First-principles data

A defect pair of Si-site Al and Na in an interstitial position in α-quartz silicon dioxide (charge -1, spin 1/2, about C1 symmetry, nucleus: O with 2 Si at 1.59 to 1.71 Å, 1.71 Å from the atom with the most spin) was studied in HSE06 (remark: this charge is never the stable one), where its spin-up minus spin-down p occupation in the atom's PAW sphere equals 0.066 electrons. the gas-phase abstraction pathway from CuI + SiCl3 to Cu + SiCl3I was studied in ωB97X-D3(BJ), where its reacting Cu-I bond length in reactant 1 equals 2.37 Å, its MBO(Cu–I) for the reacting bond in the first reactant equals 1.04 and its q_Hirshfeld(Cu) in the first reactant equals 0.36 e. Within PBEsol on HSE06 geometries, a defect pair of Au at a substitutional site and Na in an interstitial position in diamond cubic elemental silicon (charge -1, spin 1/2, about C1 symmetry, nucleus: Si with 4 Si at 2.36 to 2.37 Å, 3.84 Å from the atom with the most spin) (remark: the isotropic part lacks core polarization) is found to have an isotropic HFCC of ²⁹Si of -26.9 MHz and an axial spin-dipolar term b of the ²⁹Si A-tensor (A∥ = a_iso + 2b) of -3.90 MHz. A Ga atom (bonded to 4 O at 1.84 to 1.93 Å) in a-Ga2O3 (pristine structure from quench run 5) was studied in HSE06 on r²SCAN geometries (remark: such values missed their lab check; a learned potential made the glass), where its NQCC C_Q for Ga-71 equals -16.7 MHz.